Simulation summary

With rev-vdW-DF2 on r2SCAN+rVV10 geometries, we obtain for one Zn atom on free-standing monolayer h-BN with a six-atom hole (one ring) whose 6 rim atoms each carry one H (remark: not checked against measurements) a through-plane migration barrier across the sheet from the landing site of 1.50 eV.
Calculations on Ti adatom on freestanding h-BN monolayer with one B vacancy and 3 O substituents on its rim with HSE06+rVV10 on r2SCAN+rVV10 geometries (remark: not checked against measurements) yield a through-plane migration barrier across the sheet from the landing site of 1.77 eV.
Calculations on single Na atom on unsupported 1H-phase MoS2 monolayer with one substitutional O at an upper-face S site with r2SCAN+rVV10 (remark: not checked against measurements) yield an Ea for penetration of the sheet from above, from the landing site of 7.76 eV and an out-of-plane diffusion barrier across the sheet from the bottom side, from the landing site of 7.36 eV.
With rev-vdW-DF2 on r2SCAN+rVV10 geometries, we obtain for Ga adatom on free-standing 1H-MoS2 monolayer with a θ = 21.8° 5-7 tilt GB featuring S-S bonds (remark: not checked against measurements; assumes that the spin changes freely) a through-plane migration barrier across the sheet from the landing site of 1.36 eV.
Calculations on one Y atom on a free-standing trigonal-prismatic (1H) NbS2 monolayer missing one S atom from its upper face with rev-vdW-DF2 (remark: not checked against measurements) yield an Ea for penetration of the sheet from above, from the landing site of 2.77 eV and an out-of-plane diffusion barrier across the sheet from the bottom side, from the landing site of 2.98 eV.
With r2SCAN+rVV10 on rev-vdW-DF2 geometries, we obtain for one Re atom on free-standing monolayer 1H-TaS2 with two S vacancies, one in each face and as close as they can be (remark: not checked against measurements; noisy, as this method makes the sheet falsely magnetic) a through-plane migration barrier across the sheet from the landing site of 2.46 eV.
Calculations on single Hf atom on freestanding 1H-phase MoS2 monolayer with two S vacancies on opposite faces at nearest sites with RPBE on r2SCAN+rVV10 geometries (remark: not checked against measurements) yield a through-plane migration barrier across the sheet from the landing site of 4.17 eV.
Calculations on one Na atom on free-standing monolayer 1T-PtSe2 with one Pt vacancy with r2SCAN+rVV10 (remark: not checked against measurements) yield an Ea for penetration of the sheet from above, from the landing site of 0.95 eV and an out-of-plane diffusion barrier across the sheet from the bottom side, from the landing site of 0.97 eV.
With rev-vdW-DF2 on r2SCAN+rVV10 geometries, we obtain for lone Ta atom on a substrate-free pristine 1T-HfS2 single layer (remark: not checked against measurements; may not be converged) a through-plane migration barrier across the sheet from the landing site of 2.35 eV.
Calculations on one Rh atom on a free-standing 1H-MoSe2 monolayer with an Se tetravacancy, two adjacent sites vacant in both the top and bottom faces with HSE06+rVV10 on r2SCAN+rVV10 geometries (remark: not checked against measurements; leaving the opening costs more) yield a through-plane migration barrier across the sheet from the landing site of 0.32 eV.
Calculations on one Ni atom on a free-standing trigonal-prismatic (1H) MoS2 monolayer missing one S atom from its upper face with RPBE on r2SCAN+rVV10 geometries (remark: not checked against measurements) yield an Ea for penetration of the sheet from above, from the landing site of 4.30 eV and an out-of-plane diffusion barrier across the sheet from the bottom side, from the landing site of 3.38 eV.
Calculations on one Cr atom on free-standing pristine monolayer InSe with rev-vdW-DF2 on r2SCAN+rVV10 geometries (remark: not checked against measurements; the top is a crossing of two electronic states) yield a through-plane migration barrier across the sheet from the landing site of 0.67 eV and an energy barrier for passing through the monolayer from its lowest-energy site of 0.81 eV.